Formula & Space group & Case & Theory & Remark & Result \\
\hline
double perovskite WFeLaNaO6 & - & Zr_La, 1 in 4 & PBEsol & - & substitution energy 1.5 eV \\
Au2ScSi & No. 63 & - & HSE06 & doubtful: it includes the strain energy of another functional's geometry & E_form -0.6 eV per atom \\
famatinite-type Cu3SbSe4 & - & - & v2-sregTM & - & DOS within ~0.4 eV of E_F 0.362 states/eV per atom \\
PtIr & No. 141 & (001) surface plane, 3.9 Å film & HSE06 & - & E_vac − E_F 5.9 eV \\
YPtCuGa2 & P4/nmm & Pd substituting for Pt, 1 in 6 & HSE06 & doubtful: it includes the strain energy of another functional's geometry & substitution energy 0.4 eV \\
Ni5Pt & No. 164 & (10-10) surface plane, 4.4 Å film & PBEsol & - & E_vac − E_F 5.1 eV \\
NiCsI3 & No. 194 & (10-10) surface plane, 6.8 Å film & LDA+U+SOC & not the ground state; doubtful: it includes the strain energy of another functional's geometry & E_surf 0.1 J m-2 \\
In4Co2Sc5 & No. 55 & - & r2SCAN+rVV10 & - & cell volume per atom 19 Å^3/atom \\